formula & case & theory & remark & result \\
\hline
Si0.5Ge0.5(100)-(2×1) with H-capped dimers (one H per dimer atom) and adsorbed Mo(C6H6)2 & 0.82 intact molecules per nm² & r²SCAN+rVV10 & the gap nearly closes, so it's sensitive to the cell and method; one random arrangement of the alloy & shortest nonbonded distance from adsorbate Mo to surface H 3.39 Å; largest change in Mo-C bond length on adsorption 0.013 Å \\
MoF6/diamond(100)-(2×1) with one H on every dimer atom & 0.99 intact molecules per nm² & r²SCAN+rVV10 & the gap nearly closes, so it's sensitive to the cell and method & shortest nonbonded distance from adsorbate Mo to surface H 3.15 Å; largest change in Mo-F bond length on adsorption 0.031 Å \\
Mo(C6H6)2 on beta-Si3N4 (0001) having 6.0 NH2/nm² plus 6.0 NH/nm² & 0.67 intact molecules per nm² & r²SCAN+rVV10 & - & shortest nonbonded distance from adsorbate Mo to surface H 3.18 Å; largest change in Mo-C bond length on adsorption 0.021 Å \\